First-principles data

Within HSE06, V_O near the a-Al<sub>2</sub>O<sub>3</sub>/a-InGaZn<sub>4</sub>O<sub>7</sub> interface (1.4 Å into the amorphous InGaZn4O7 from interface 2, total charge 0, reaction: the O vacancy + H2 → 2 H on its cations) (remark: one path at one site in one model; not checked against measurements) is found to have an energy of the transition state relative to the neutral site alone and H2 in the gas of 1.51 eV and an energy of the final state relative to the neutral site alone and H2 in the gas of 0.22 eV.
Within r2SCAN+rVV10, an O vacancy near the amorphous Al<sub>2</sub>O<sub>3</sub>/β-Ga<sub>2</sub>O<sub>3</sub>(-201) interface (6.0 Å into the β-Ga2O3 from interface 1, total charge 0, reaction: the O vacancy + H2 → 2 H on its cations) (remark: one path at one site in one model; not checked against measurements) is found to have an energy of the transition state relative to the neutral site alone and H2 in the gas of 2.71 eV and an energy of the final state relative to the neutral site alone and H2 in the gas of 0.77 eV.
Within RPBE, a regular Ga-O bond near the interface of amorphous HfO2 on amorphous InGaZnO4 (1.4 Å into the amorphous InGaZnO4 from interface 1, total charge 0, reaction: among the atoms of Ga-O + H2, a step that breaks Ga-H, Ga-H and O-H and forms Ga-H, Ga-H and O-H) (remark: one path at one site in one model; a more direct path may be much lower; not checked against measurements) is found to have an energy of the transition state relative to the neutral site alone and H2 in the gas of 2.49 eV.
Within HISS, a regular Al-O bond near the interface of amorphous Al2O3 on amorphous InGaZnO4 (0.3 Å into the amorphous InGaZnO4 from interface 1, total charge 0, reaction: among the atoms of Al-O + H2, a step that breaks In-O, Zn-O, Zn-O and H-H and forms Zn-O, Zn-H, Zn-O and O-H) (remark: one path at one site in one model; a more direct path may be much lower; not checked against measurements) is found to have an energy of the transition state relative to the neutral site alone and H2 in the gas of 2.40 eV.
Within HISS, a regular Si-O bond near the interface of SiO2 on the polar faces of 4H-SiC (0.1 Å into the amorphous SiO2 from interface 1, the Si face, (0001), of 4H-SiC against SiO2, total charge 0, reaction: Si-O + H2 → Si-H + H-O) (remark: one path at one site in one model; not checked against measurements) is found to have an energy of the transition state relative to the neutral site alone and H2 in the gas of 2.64 eV and an energy of the final state relative to the neutral site alone and H2 in the gas of 1.75 eV.
an O vacancy near the interface of amorphous HfO2 on amorphous In2O3 (0.3 Å into the amorphous In2O3 from interface 2, total charge 0, reaction: the O vacancy + H2 → 2 H on its cations) was studied in RPBE (remark: one path at one site in one model; an end point may not be fully relaxed; not checked against measurements), where its energy of the transition state relative to the neutral site alone and H2 in the gas equals 1.49 eV and its energy of the final state relative to the neutral site alone and H2 in the gas equals 1.00 eV.
Within RPBE, V_O near the orthorhombic HfO<sub>2</sub>(100)/amorphous SiO<sub>2</sub> interface (0.7 Å into the orthorhombic HfO2 from interface 1, total charge 0, reaction: among the atoms of the O vacancy + H2, a step that breaks O-Si and forms Hf-O and Hf-H) (remark: one path at one site in one model; a more direct path may be much lower; a doubtful saddle; no saddle lies above both ends; not checked against measurements) is found to have an energy of the transition state relative to the neutral site alone and H2 in the gas of 0.16 eV.
a regular near-interface Si–Si bond in SiO<sub>2</sub>/Si<sub>0.75</sub>Ge<sub>0.25</sub>(001) (Si<sub>0.75</sub>Ge<sub>0.25</sub> pseudomorphic to Si) (1.6 Å into the Si0.75Ge0.25 from interface 1, total charge 0, reaction: Si-Si + H2 → Si-H + H-Si) was studied in HISS (remark: one path at one site in one model; not checked against measurements), where its energy of the transition state relative to the neutral site alone and H2 in the gas equals 2.68 eV and its energy of the final state relative to the neutral site alone and H2 in the gas equals 0.75 eV.
an O vacancy near the interface of orthorhombic Hf0.5Zr0.5O2(100) on amorphous SiO2 (0.7 Å into the orthorhombic Hf0.5Zr0.5O2 from interface 1, total charge 0, reaction: the O vacancy + H2 → 2 H on its cations) was studied in HISS (remark: one path at one site in one model; the H2 is bound to the site; a doubtful saddle; no saddle lies above both ends; more than one step, with one saddle converged; not checked against measurements), where its energy of the transition state relative to the neutral site alone and H2 in the gas equals 0.81 eV.
Within HSE06, an O vacancy near the interface of amorphous SiO2 on amorphous InGaZnO4 (3.1 Å into the amorphous InGaZnO4 from interface 2, total charge 0, reaction: the O vacancy + H2 → 2 H on its cations) (remark: one path at one site in one model; an end point may not be fully relaxed; more than one step, with one saddle converged; not checked against measurements) is found to have an energy of the transition state relative to the neutral site alone and H2 in the gas of 1.34 eV.
Within HISS, V_O near the a-HfO<sub>2</sub>/a-In<sub>3</sub>GaZn<sub>2</sub>O<sub>8</sub> interface (0.5 Å into the amorphous In3GaZn2O8 from interface 2, total charge 0, reaction: the O vacancy + H2 → 2 H on its cations) (remark: one path at one site in one model; may include a change elsewhere in the stack; a lower spin state wasn't relaxed; not checked against measurements) is found to have an energy of the transition state relative to the neutral site alone and H2 in the gas of 2.15 eV.
V_O near the a-ZrO<sub>2</sub>/a-SiO<sub>2</sub> interface (0.3 Å into the amorphous ZrO2 from interface 1, total charge 0, reaction: the O vacancy + H2 → 2 H on its cations) was studied in RPBE (remark: one path at one site in one model; the H2 is bound to the site; may include a change elsewhere in the stack; not checked against measurements), where its energy of the transition state relative to the neutral site alone and H2 in the gas equals 1.09 eV and its energy of the final state relative to the neutral site alone and H2 in the gas equals -0.05 eV.
an O vacancy near the interface of amorphous Al2O3 on bixbyite In2O3(001) (0.1 Å into the bixbyite In2O3 from interface 2, total charge 0, reaction: the O vacancy + H2 → 2 H on its cations) was studied in RPBE (remark: one path at one site in one model; may include a change elsewhere in the stack; more than one step, with one saddle converged; not checked against measurements), where its energy of the transition state relative to the neutral site alone and H2 in the gas equals 2.06 eV.
regular Ga–O bond near the interface between amorphous InGa<sub>3</sub>Zn<sub>2</sub>O<sub>8</sub> and amorphous Al<sub>2</sub>O<sub>3</sub> on top of it (1.3 Å into the amorphous Al2O3 from interface 1, total charge 0, reaction: among the atoms of Ga-O + H2, a step that breaks H-H and forms O-H and Al-H) was studied in r2SCAN+rVV10 (remark: one path at one site in one model; a more direct path may be much lower; a higher saddle may be missing; not checked against measurements), where its energy of the transition state relative to the neutral site alone and H2 in the gas equals 2.40 eV.